{"compound": "Mo(N(CH3)2)4/purge/B2H6/purge sequence for thermal ALD of Mo on Mo(110)", "system": "doses: 10 Pa for 2 s then 100 Pa for 10 s, with 5 s purges", "method": "a mean-field microkinetic model on optB88-vdW//rev-vdW-DF2 (worse than guessing on published processes)", "remark": "this model missed its lab check; the model has no sink for the precursor's carbon, so any that stays limits growth; saturation is unsure, as dense layers rebuild the surface; no growth of Mo, with solid B favoured; that may be false, as this functional puts deposition too far uphill", "net growth per cycle of molybdenum at a deposition temperature of 200 °C [atoms/nm²]": 0.00, "net growth per cycle of molybdenum at a deposition temperature of 300 °C [atoms/nm²]": 0.00, "net growth per cycle of molybdenum at a deposition temperature of 400 °C [atoms/nm²]": 0.00}